{"compound": "tetragonal Ca2Pt5InAl2", "space_group": "P4/mbm", "method": "r²SCAN", "reflectance (450 nm) [%]": 59, "reflectance (550 nm) [%]": 66, "reflectance (633 nm) [%]": 69, "reflectance (650 nm) [%]": 70}
{"compound": "cubic AuGa2", "space_group": "Fm-3m", "method": "r²SCAN", "reflectance (450 nm) [%]": 75, "reflectance (550 nm) [%]": 61, "reflectance (633 nm) [%]": 56, "reflectance (650 nm) [%]": 58}
{"compound": "orthorhombic HoNiGa", "space_group": "Pnma", "method": "r²SCAN", "reflectance (450 nm) [%]": 47, "reflectance (550 nm) [%]": 54, "reflectance (633 nm) [%]": 57, "reflectance (650 nm) [%]": 57}
{"compound": "cubic SrMg3Ir", "space_group": "Pm-3m", "method": "r²SCAN", "reflectance (450 nm) [%]": 49, "reflectance (550 nm) [%]": 40, "reflectance (633 nm) [%]": 37, "reflectance (650 nm) [%]": 35}
{"compound": "tetragonal Sc4MgZn3", "space_group": "P4/mmm", "method": "r²SCAN", "reflectance (450 nm) [%]": 48, "reflectance (550 nm) [%]": 52, "reflectance (633 nm) [%]": 55, "reflectance (650 nm) [%]": 56}
{"compound": "trigonal Zr10Bi7", "space_group": "P-31m", "method": "r²SCAN", "reflectance (450 nm) [%]": 44, "reflectance (550 nm) [%]": 48, "reflectance (633 nm) [%]": 52, "reflectance (650 nm) [%]": 54}
{"compound": "orthorhombic La2IrPtZn4", "space_group": "Amm2", "method": "r²SCAN", "reflectance (450 nm) [%]": 51, "reflectance (550 nm) [%]": 52, "reflectance (633 nm) [%]": 51, "reflectance (650 nm) [%]": 52}
{"compound": "rhombohedral Sr2CaPd9", "space_group": "R-3m", "method": "r²SCAN", "reflectance (450 nm) [%]": 51, "reflectance (550 nm) [%]": 57, "reflectance (633 nm) [%]": 58, "reflectance (650 nm) [%]": 58}
{"compound": "tetragonal YPt2In7", "space_group": "I4/mmm", "method": "r²SCAN", "reflectance (450 nm) [%]": 67, "reflectance (550 nm) [%]": 62, "reflectance (633 nm) [%]": 60, "reflectance (650 nm) [%]": 60}
{"compound": "Mg3NiAu4", "space_group": "P4/mmm", "method": "r²SCAN", "reflectance (450 nm) [%]": 77, "reflectance (550 nm) [%]": 75, "reflectance (633 nm) [%]": 74, "reflectance (650 nm) [%]": 74}
{"compound": "cubic LiAu3", "space_group": "Pm-3m", "method": "r²SCAN", "reflectance (450 nm) [%]": 45, "reflectance (550 nm) [%]": 70, "reflectance (633 nm) [%]": 88, "reflectance (650 nm) [%]": 89}
{"compound": "monoclinic In5Ga2Sn2", "space_group": "C2/m", "method": "r²SCAN", "reflectance (450 nm) [%]": 80, "reflectance (550 nm) [%]": 80, "reflectance (633 nm) [%]": 81, "reflectance (650 nm) [%]": 81}